{"compound": "beta-titanous chloride", "space_group": "#193", "system": "substitutional zirconium on the titanium site (ZrTi), 1 of 6 replaced", "method": "rev-vdW-DF2", "energy of substitution [eV]": -0.6}
{"compound": "N2SZr2", "space_group": "#12", "system": "substitutional arsenic on the sulfur site (AsS), +2.4% biaxial strain in the (11-20) plane, 1/7 doping", "method": "revPBE", "remark": "doubtful: it includes the strain energy of another functional's geometry", "energy of substitution [eV]": 2.7}
{"compound": "WVS3Se", "space_group": "P3m1", "system": "Bi substituting for Se, 1 in 4", "method": "DFT-LDA", "remark": "doubtful: it includes the strain energy of another functional's geometry", "energy of substitution [eV]": 2.1}
{"compound": "iridium (Ir)", "system": "substitutional copper atom (CuIr), 1 of 27 replaced", "method": "DFT (PBE)", "energy of substitution [eV]": 0.7}
{"compound": "AlInMgO4", "space_group": "#160", "system": "substitutional silicon on the aluminum site (SiAl), 1 of 4 replaced", "method": "MACE-MPA-0 (machine-learned potential)", "energy of substitution [eV]": 2.2}
{"compound": "B3 aluminum monophosphide", "system": "substitutional mercury on the aluminum site (HgAl), 1 of 27 replaced", "method": "r2SCAN meta-GGA", "remark": "doubtful: it includes the strain energy of another functional's geometry", "energy of substitution [eV]": 2.9}
{"compound": "GaIn3Se4", "space_group": "#156", "system": "substitutional bromine on the selenium site (BrSe) (site 1 of 4), 1 of 16 replaced", "method": "r²SCAN+D4", "remark": "doubtful: it includes the strain energy of another functional's geometry", "energy of substitution [eV]": 0.7}
{"compound": "S2Se4Sn3", "space_group": "#8", "system": "substitutional iodine on the sulfur site (IS) (site 1 of 2), 1 of 6 replaced", "method": "DFT-LDA", "remark": "doubtful: it includes the strain energy of another functional's geometry", "energy of substitution [eV]": 0.0}